Simulation summary

When an Au-on-Mo substitution in D019 MoCo3 (1/6 substitution) is calculated with HSE, the density of states within about 0.4 eV of the Fermi level is 0.451 states/eV per atom, the spin polarisation near the Fermi level is 4.29 %, the net spin moment of the cell is 35.68 μB and the largest spin moment on one atom is 2.156 μB.